First-principles data

Calculations on the (11-20) Sc<sub>4</sub>Ag<sub>2</sub>CuAl surface (R-3m) (film thickness 11.8 Å) with r2SCAN meta-GGA yield a N(E) within ~0.2 eV of E<sub>F</sub> of 0.856 states/eV per atom. Calculations on the (10-10) Sr<sub>3</sub>PtGa<sub>3</sub>Ge<sub>2</sub> surface (P-62m) (film thickness 18.6 Å) with N12 yield a N(E) within ~0.2 eV of E<sub>F</sub> of 0.516 states/eV per atom. Calculations on the (1 0 0) NiBiTe surface (Pmn2<sub>1</sub>) (film thickness 11.9 Å) with HSEsol yield a N(E) within ~0.2 eV of E<sub>F</sub> of 0.449 states/eV per atom. Calculations on the (1 1 0) MgSc<sub>2</sub>In surface (Pmmm) (film thickness 5.2 Å) with SG4 yield a N(E) within ~0.2 eV of E<sub>F</sub> of 1.656 states/eV per atom. With r2SCAN meta-GGA, we obtain for the (11-20) surface of CoPt2Ni2 (R3m) (5.3 Å film) a N(E) within ~0.2 eV of E<sub>F</sub> of 0.709 states/eV per atom, a spin polarisation in the vicinity of the Fermi level of -38.59 % and a maximum spin magnetic moment on a single atom of 2.203 μ_B. With GGA-PBEsol, we obtain for the (1 0 0) VWAsP surface (Pmn2<sub>1</sub>) (film thickness 9.8 Å) a N(E) within ~0.2 eV of E<sub>F</sub> of 0.684 states/eV per atom. Calculations on the (11-20) surface of AgNiS2 (P63/mmc) (6.6 Å film) with SG4 yield a N(E) within ~0.2 eV of E<sub>F</sub> of 0.718 states/eV per atom. With GGA-PBEsol, we obtain for the (11-20) NiAgCu<sub>5</sub> surface (R3m) (film thickness 3.9 Å) (remark: doubtful) a N(E) within ~0.2 eV of E<sub>F</sub> of 0.507 states/eV per atom and a spin polarisation in the vicinity of the Fermi level of -35.25 %. With GGA-PBEsol, we obtain for the (1 0 0) V<sub>4</sub>Fe<sub>4</sub>Ir<sub>5</sub> surface (I4/m) (film thickness 14.1 Å) (remark: doubtful) a N(E) within ~0.2 eV of E<sub>F</sub> of 1.019 states/eV per atom, a spin polarisation in the vicinity of the Fermi level of -8.64 % and a maximum spin magnetic moment on a single atom of 2.108 μ_B. Calculations on the (11-20) TaCo<sub>2</sub>NiSi<sub>5</sub> surface (P3m1) (film thickness 5.7 Å) with r2SCAN meta-GGA yield a N(E) within ~0.2 eV of E<sub>F</sub> of 0.512 states/eV per atom. Calculations on the (1 0 1) Ti<sub>5</sub>TaIn<sub>4</sub> surface (P4/mmm) (film thickness 11.7 Å) with HISS yield a N(E) within ~0.2 eV of E<sub>F</sub> of 0.526 states/eV per atom. With OFR2, we obtain for a (100)-cut slab of CaAuGa (thickness: approx. 8 Å, indexing: ordered cell, substitution: Ba for outermost Ca) a N(E) within ~0.2 eV of E<sub>F</sub> of 0.574 states/eV per atom.